| compound | symmetry | case | theory | remark | ⁷³Ge isotropic HF parameter a [MHz] | b(⁷³Ge) (hyperfine tensor with A∥ = a + 2b) [MHz] |
|---|---|---|---|---|---|---|
| zinc blende SiGe | F-43m, no. 216 | native silicon interstitial (Si_i), an ordered alloy, charge +1, spin 1/2, about C1 symmetry, nucleus: Ge with 3 Si at 2.37 to 2.44 Å and 1 Ge at 2.49 Å, 3.5 Å from the atom with the most spin | DD-PBE0 on HSE06 geometries | this charge is never the stable one; sensitive to the k-mesh; the isotropic part lacks core polarization | -18.0 | -5.79 |
| diamond-cubic Ge | Fd-3m | vacancy of Ge next to a vacancy of Ge, at the measured lattice, charge -1, spin 1/2, about Cs symmetry, nucleus: Ge with 3 Ge at 2.48 to 2.50 Å, 3.42 Å from the atom with the most spin | DD-PBE0 on HSE06 geometries | this charge is never the stable one; may be spin-contaminated; the isotropic part lacks core polarization | -13.1 | -0.56 |